Simulation summary

- barium hydride nitride [R-3m], -1% biaxial strain in the (0001) plane: RPBE energy relative to the unstrained cell 1.351 meV/atom, mean in-plane stress, positive in tension -0.864 GPa
- α-magnesium dihydride [P42/mnm], +4.5% shear strain between [001] and [100]: r2SCAN energy relative to the unstrained cell 2.599 meV/atom, shear stress 1.849 GPa
- antifluorite dipotassium sulfide, +2% uniaxial strain along [111]: PBEsol energy relative to the unstrained cell 0.890 meV/atom, uniaxial stress, positive in tension 0.457 GPa
- NaAlSi [P4/nmm], +2% biaxial strain in the (001) plane, other dimensions held: PBEsol energy relative to the unstrained cell 5.790 meV/atom, mean in-plane stress, positive in tension 2.170 GPa
- zinc-blende BeS [F-43m], +3% uniaxial strain along [111]: PBE energy relative to the unstrained cell 7.094 meV/atom, uniaxial stress, positive in tension 5.375 GPa
- BeZnSeTe [R3m], -1% biaxial strain in the (0001) plane: PET-MAD-S 1.6 (machine-learned potential) energy relative to the unstrained cell 1.810 meV/atom, mean in-plane stress, positive in tension -1.329 GPa
- zinc blende ZnS, +1.6% biaxial strain in the (001) plane: Stillinger-Weber (force field) energy relative to the unstrained cell 2.560 meV/atom, mean in-plane stress, positive in tension 1.300 GPa
- GeSi3 [P-4m2], +3.6% biaxial strain in the (110) plane: PET-OMAD-S (machine-learned potential) energy relative to the unstrained cell 20.47 meV/atom, mean in-plane stress, positive in tension 4.209 GPa
- rhombohedral Sb [R-3m], +1% biaxial strain in the (0001) plane: SevenNet-0 (machine-learned potential) energy relative to the unstrained cell 1.161 meV/atom, mean in-plane stress, positive in tension 0.563 GPa
- 2H-SnS2 [P-3m1], -0.5% biaxial strain in the (0001) plane: PBE+D3 energy relative to the unstrained cell 0.538 meV/atom, mean in-plane stress, positive in tension -0.744 GPa
- sodium nitrite [Imm2], +1% biaxial strain in the (010) plane: MACE-MPA-0 (machine-learned potential) energy relative to the unstrained cell 0.355 meV/atom, mean in-plane stress, positive in tension 0.389 GPa
- B6O [R-3m], -1% biaxial strain in the (0001) plane: LAK energy relative to the unstrained cell 3.672 meV/atom, mean in-plane stress, positive in tension -7.626 GPa